Computed values

* ordered Ga0.5Al0.5Sb [P-4m2], Nb(Ga) defect, ordered phase of the alloy, optimal growth conditions for incorporation, chemical potentials of -0.81 eV (Nb) and -0.3 eV (Ga) relative to their elemental references: r²SCAN+rVV10 with HSE06 band edges (remark: not converged with the cell's size; not checked against measurements) E_f(q = -1, EF = E_VBM) 3.96 eV
* HCOO adsorbed on Ru(0001) precovered with 2.9 tmm per nm², 1.02 nm² cell, tmm: trimethylenemethane: RPBE//rev-vdW-DF2 (remark: the same calculation in rev-vdW-DF2 missed its lab check on clean surfaces) formation energy (gas-phase references: H2O, CH4, H2) 2.41 eV, change in adsorption energy relative to the clean surface (positive = weaker binding) 0.84 eV
* aqueous oxidation of the Si-H bond in SiH3-H by H2O2 with HF, extra explicit H2O: 3, etchant: 1 M and preassociated, oxidation: single-step: ωB97M-V/SMD//B3LYP-D4 (remark: this method missed its lab check) activation free energy at 25 °C (largest rise from the reactants or any earlier minimum) 139.8 kJ/mol, log10 of the reaction rate per bond in 1/s from the Eyring equation at 25 °C with the preassociated etchant complex at 1 M -11.7
* Si3Ge in the P-4m2 structure with 0.521% substitution of Si by Ga (1.9×10²⁰ cm⁻³), ordered alloy host, neutral periodic dopants, site surrounded by 2 Si and 2 Ge, undoped r2SCAN lattice kept, Wyckoff site symmetry mm2, no SOC: LAK on r²SCAN geometries (remark: the same calculation in HSE06 missed its lab check; another form is close in energy, and other methods may prefer it) calculated Δ(EC − EV) on doping for the host-like band edges -0.039 eV
* indium zinc oxide (amorphous, 5 In per 1 Zn), O atom (bonded to 4 In at 2.07 to 2.36 Å) (the lower in coupling of 2 such), melt-quench model no. 3, without defects: DFT (r2SCAN) (remark: such values missed their lab check; a learned potential made the glass) C_Q(¹⁷O) 2.13 MHz, EFG tensor asymmetry 0.64
* alpha-Al2O3 [R-3c], Ca(Al)-H(i) complex, charge +2, spin 1, about C1 symmetry, nucleus: O with 3 Al at 1.86 to 1.94 Å and 1 Ca at 2.15 Å, 2.15 Å from the atom with the most spin: r²SCAN on HSE06 geometries ¹⁷O nuclear quadrupole coupling e²Qq/h -5.49 MHz, integrated spin magnetization in the atom's Voronoi volume 0.376 electrons
* MoCl adsorbed on Si-terminated Mo3Si(110) precovered with 5.9 Si per nm², 1.35 nm² cell: optB88-vdW//rev-vdW-DF2 (remark: the same calculation in rev-vdW-DF2 missed its lab check on clean surfaces) ΔEf (vs. Mo(s), HCl(g), H2(g)) -0.62 eV, change in adsorption energy relative to the clean surface (positive = weaker binding) 0.23 eV
* SnF4(001) slab, ligand transfer F* + TiCl4 → Cl* + TiFCl3, which hands Cl to a top Sn atom (originally bonded to 6 F; already with 1 Cl in place of as many F), 1.65 nm^2 surface supercell: rev-vdW-DF2//r²SCAN+rVV10 (remark: not checked against measurements; the product has a lower form) reaction energy from the separated reactants to the separated products 0.92 eV, energy change on desorption of the gaseous product 0.88 eV
* SiH3SiHSiH3 adsorbed on Si-terminated NiSi2(111) precovered with 1.7 PF3 per nm², 1.15 nm² cell: rev-vdW-DF2 (remark: this method missed its lab check on clean surfaces; an adsorbed state may be short-lived) reaction energy of formation from gaseous SiH4 and gaseous H2 -1.02 eV, change in adsorption energy relative to the clean surface (positive = weaker binding) -0.16 eV
* OH-terminated amorphous SiO2 (4.1 OH nm⁻²), band of the rock of CH3 bonded to Si (mixed with the torsion of OH bonded to Si; the 2nd highest in wavenumber of 3 such; one mode per cell) at the reacting site after the step O-H* + SiMe3(OMe) → O-SiMe2(OMe)* + CH4, supercell cross-section 1.5 nm²: rev-vdW-DF2 (remark: not checked against measurements; one small patch, and a learned potential made the glass; the product may have lower forms) per-cell infrared absorption intensity for light polarized normal to the surface 8.2 km/mol
* an As vacancy with added F near the interface of Al2O3 on cation-terminated In0.5Ga0.5As(001), 2.0 Å into the In0.5Ga0.5As from interface 1, the upper cation-terminated (001) face of In0.5Ga0.5As against Al2O3: DFT (r2SCAN) (remark: one site in one model; shallow levels aren't counted) thermodynamically stable charge state for all Fermi levels in the In0.5Ga0.5As gap 0.00 e
* indium gallium oxide (amorphous, 2 In per 1 Ga), O atom (bonded to 3 In; 3.63 Å from the defect) at interstitial H (charge -1; as a hydroxyl; nearest metals In at 2.5 Å, Ga at 2.6 Å, In at 2.6 Å, In at 2.7 Å and In at 3.3 Å): DFT (r2SCAN) (remark: such values missed their lab check; a learned potential made the glass; metals trap two of the electrons, and in HSE06 such forms are almost never as stable as charge +1) C_Q(¹⁷O) 5.50 MHz, EFG tensor asymmetry 0.26
* N-covered Nb(110) at a coverage of 19.6 N atoms/nm², starting from the clean surface, 0.92 nm^2 surface supercell: r²SCAN+rVV10 (remark: from a provisional projection) average per-bond N–Nb ICOHP of introduced nitrogen (coordinated by 6 Nb, at least one exceeding its height by more than 0.6 Å) -3.45 eV, mean ICOBI per N–Nb bond for added N coordinated to 6 Nb and lying more than 0.6 Å below at least one of them 0.47
* Ti_Al at the Σ5 (210)[001] STGB of CsCl-type NiAl, area per solute atom of 0.73 nm²: DFT (r2SCAN) (remark: not checked against measurements; the host has moments that may be an artifact) ΔW_sep per solute atom (Rice-Wang), solute at the most stable site of either fracture surface, negative for embrittlement 0.55 eV, change in work of separation per unit area (solute at its most stable site on either fracture surface) 0.12 J m-2, solute segregation energy to the free surface of NiAl, substitutional bulk reference, most favourable site on either fracture surface (negative favours segregation) -0.12 eV
* single Nb adatom at a close-packed step of Ag(100): r²SCAN+rVV10 (remark: this method missed its lab check on metal adatoms; one such structure, met by chance) Ead from the free atom, after surface incorporation or rearrangement -3.858 eV
* insertion Pt(CH3)2(CO)2(g) + SiF2(g) → Pt(SiF2CH3)(CH3)(CO)2(g): PBE0-D3(BJ)//ωB97X-D3(BJ) (remark: the same calculation in ωB97M-V missed its lab check on activation energies) activation enthalpy at 298 K relative to the separated reactants on the singlet surface -13.4 kJ/mol
* GaAs [F-43m], Ni replacing Ga at the As-core Frank partial of vacancy type, partial with b = 1/3⟨111⟩ bounding a (111) stacking fault, ξ ∥ ⟨110⟩, lowest-energy core of those found, 1 defect per 16.0 Å of line length: DFT (r2SCAN) (remark: this method missed its lab check in Si) defect–dislocation binding energy for q = 0, positive for attraction 0.80 eV
* interstitial H in amorphous In-Ga-Sn-Zn oxide (In:Ga:Sn:Zn = 2:1:1:2), mean over sites: HSE06 (relaxed in HSE06) (remark: a learned potential made the glass; not checked against measurements; the RPA puts such levels lower in energy; some of its traps are shallow in r2SCAN, and may ionise in a larger cell) (-/+) defect level below the bottom of the conduction band -0.81 eV, (+1/-1) charge transition level below the conduction band minimum, after any downhill hop in each charge state -0.82 eV
* fifth transition state in the aqueous cleavage of the Si-O bond of SiF3-OSn(OH)3 (a cluster model of a silicate of Sn) by F⁻, 3 further explicit waters, etchant at 1 mol/L, associative path; at this point: Si-O breaks: ωB97M-V/SMD//B3LYP-D4 WBI(Si–O_leaving) 0.07, IAO charge on the central Si atom 2.04 e, IAO charge on the leaving O -0.93 e
* gaseous Nb(OMe)2, name: dimethoxoniobium: binary-encounter-Bethe (BEB) theory on G0W0 levels//ωB97X-D3(BJ) (remark: not checked against measurements) peak electron-impact TICS 16.3 Å², energy of the electron-impact ionisation cross-section maximum 74 eV
* bare Co(0001) substrate, ordered monolayer of the phosphonic acid C7H9O3P (R-PO(OH)2 → RPO3H* + ½ H2, R = benzyl), coverage 3.17 molecules nm⁻², 1 per surface cell: r²SCAN+rVV10 on rev-vdW-DF2 geometries (remark: this kind of calculation missed its lab check; such changes were mostly too negative) work function shift ΔΦ on coating -1.87 eV
* gaseous Zn(OH)(acac), name: (acetylacetonato)(hydroxo)zinc: G0W0@ωB97X-D3(BJ)//ωB97X-D3(BJ) (remark: not checked against measurements) binding energy of occupied level 2, counted from the highest, with levels of like energy grouped 10.2 eV, binding energy of occupied level 3, counted from the highest, with levels of like energy grouped 10.4 eV, binding energy of occupied level 4, counted from the highest, with levels of like energy grouped 11.0 eV, binding energy of occupied level 5, counted from the highest, with levels of like energy grouped 11.8 eV, binding energy of occupied level 6, counted from the highest, with levels of like energy grouped 12.7 eV, binding energy of occupied level 7, counted from the highest, with levels of like energy grouped 13.4 eV
* oxygen-vacancy–fluorine complex near the interface of Al2O3-capped Al0.25Ga0.75N(0001), depth 1.1 Å in a-Al2O3 from interface 2 with the N face (000-1) of Al0.25Ga0.75N: DFT (r2SCAN) (remark: one site in one model; the defect moves or rebonds away from this site; not checked against measurements) reaction energy ΔE of passivation by atom exchange with F2 molecules, for a Fermi level in the middle of the Al0.25Ga0.75N band gap (ΔE < 0 if exothermic) -5.90 eV, ΔEr of passivation by HF releasing 1/2 H2 (ΔEr < 0 exothermic), EF = midgap of Al0.25Ga0.75N -3.08 eV
* indium gallium oxide (amorphous, 1 In per 1 Ga), Ga atom (bonded to 4 O at 1.82 to 1.91 Å) (the 2nd highest in coupling of 3 such), melt-quench model no. 6, without defects: DFT (r2SCAN) (remark: such values missed their lab check; a learned potential made the glass) ⁷¹Ga C_Q 12.4 MHz, EFG tensor asymmetry 0.77